Crystal & Space group & Case & Method & Vacuum work function [eV] \\
\hline
(1 0 0) FeMnCaSi₂ surface & I-4m2 & film thickness 5.8 Å & HISS & 3.74 \\
(0 1 0) Sc₃As₂S surface & Immm & film thickness 10.7 Å & mBEEF & 3.52 \\
(1 0 1) WTi₂Ge₂ surface & P4/mbm & film thickness 12.3 Å & r²SCAN+SOC & 4.02 \\
InGa4Bi & P6/mmm & (11-20) surface, 9.5 Å film & HSE06 & 4.01 \\
(1 0 0) CuBaSi surface & P4/nmm & film thickness 4.2 Å & rVV10 & 3.61 \\
(1 1 0) D4 silver antimony ditelluride surface & - & film thickness 15.0 Å & PBEsol & 4.29 \\
(0 0 1) In₆Ni₄La surface & I-42m & film thickness 14.2 Å & v2-sregTM & 4.34 \\
(0 0 1) Ga₆Co₅Mn surface & Immm & film thickness 12.0 Å & r²SCAN+rVV10 & 4.68 \\
(1 0 0) CuTi₂H₂ surface & I4/mmm & film thickness 7.8 Å & r²SCAN+rVV10 & 3.89 \\
InMg₂N & - & slab model of the (11-20) surface, ~8 Å thick, indexed on the ordered crystal's axes, outermost In replaced by Sc & HSE06 & 3.61 \\
(1 0 0) Sn₄CaSe₆ surface & Cmm2 & film thickness 8.7 Å & PBEsol & 4.86 \\
(0 0 1) AlCuTi₂ surface & P2₁/m & film thickness 15.0 Å & PBEsol & 4.28 \\